Calculated properties

* HfO₂(001) (monoclinic, clean surface), ordered monolayer of the thiol C12H26S (R-SH → RS* + H*, R = dodecyl, H* on a surface anion), packing density 3.79 molecules/nm², 1 per supercell: rev-vdW-DF2 (remark: this kind of calculation missed its lab check; such tilts were far too large) off-normal tilt of the molecular chains 49 deg
* trisilylamine adsorbed on dried amorphous SiO2, with strained, exposed Si and 1.4 free OH per nm², molecular adsorbate, areal density 0.69 nm⁻²: rev-vdW-DF2//r2SCAN+rVV10 (remark: the same calculation in r2SCAN+rVV10 missed its lab check; one small patch, and a learned potential made the glass; the surface is metastable, as it has a lower form; at best metastable, as a reacted form is lower in r2SCAN+rVV10) adsorption energy E_ads (negative = exothermic) -1.18 eV
* Ru(0001) with 6.0 Cl per nm² on its terrace, etch step *RuCl3 + *Cl → RuCl4(g) (the Ru is an adatom, and takes Cl from the terrace), 1.01 nm² cell: r2SCAN+rVV10 (remark: not checked against measurements) reaction barrier 0.00 eV, backward barrier from the adsorbed product state 0.48 eV
* chromium–osmium neutral-atom pair in isolation, spin treatment: unrestricted, state: lowest found: scalar-relativistic r2SCAN ⟨S²⟩ at 0.3 Å 6.02, ⟨S²⟩ at 0.35 Å 6.01, ⟨S²⟩ at 0.4 Å 0.00, ⟨S²⟩ at 0.45 Å 2.00, ⟨S²⟩ at 0.5 Å 6.01, ⟨S²⟩ at 0.6 Å 6.01